First-principles data

Within HSE06 hybrid DFT, rubidium hexafluorohafnate in Fm-3m is found to have a theoretical E_gap of 9.35 eV.

Within r2SCAN meta-GGA, BaAg2GeSe4 in I222 is found to have a ρ_calc of 5.67 g/cm^3, a signed distance to the hull of all other phases (positive above) of -36 meV per atom and an energy of cohesion of 3.57 eV/atom. Measurements on BaAg2GeSe4 (I222) find a density of 5.821 g/cm³ (orthorhombic, X-ray density).

Within two-component LDA, arsenic in P2/m is found to have a lifetime of delocalized positrons in the perfect lattice of 268 ps.

AlCr2VO6 in R3 was studied in r2SCAN+U, where its net magnetic moment μ equals 0.00 Bohr magnetons per atom.